Computed values

compound & space group & method & result \\
\hline
CaRhIrO$_6$ & No. 163 & r²SCAN & electrons per atom (filled shells, Rh 4d) 6.9; band centre from the valence band top (filled shells, Rh 4d) -3.51 eV; electrons per atom (filled shells, Ir 5d) 6.2; band centre from the valence band top (filled shells, Ir 5d) -4.76 eV; electrons per atom (filled shells, O 2p) 4.9; band centre from the valence band top (filled shells, O 2p) -3.74 eV \\
Mg$_3$Pt$_4$In & No. 139 & r²SCAN & electrons per atom (filled shells, Pt 5d) 9.3; band centre from the Fermi level (filled shells, Pt 5d) -3.47 eV; electrons per atom (filled shells, In 5s) 1.3; band centre from the Fermi level (filled shells, In 5s) -6.77 eV; electrons per atom (filled shells, In 5p) 2.6; band centre from the Fermi level (filled shells, In 5p) -4.22 eV \\
LiHgNpO$_5$ & No. 15 & r²SCAN & electrons per atom (filled shells, O 2p) 4.6; band centre from the valence band top (filled shells, O 2p) -2.28 eV \\
Tl2ZrBr4Cl2 & C2/m & r2SCAN+rVV10 & electrons per atom (filled shells, Tl 6s) 2.0; band centre from the valence band top (filled shells, Tl 6s) -3.10 eV; electrons per atom (filled shells, Tl 6p) 0.7; electrons per atom (filled shells, Zr 4d) 2.5; electrons per atom (filled shells, Br 4p) 5.3; band centre from the valence band top (filled shells, Br 4p) -1.35 eV \\